orthorhombic CsK₂MgBr₅ in Immm
functional: HSE06
calculated direct band gap: 5.15 eV
calculated Eg^SOC: 5.08 eV

Gd2Hf2O7 in C2/m
functional: r2SCAN shifted to the HSE06 gap
direct optical absorption onset E_onset at 1 μm⁻¹: 6.19 eV
calculated energy difference ΔE (absorption onset minus band gap): 0.46 eV
direct optical absorption onset E_onset at 10 μm⁻¹: 6.51 eV
coefficient of direct absorption for 589 nm light: 0.00 per μm
maximum theoretical PV efficiency for a 0.5-micrometer-thick absorber (direct absorption only): 0.0 %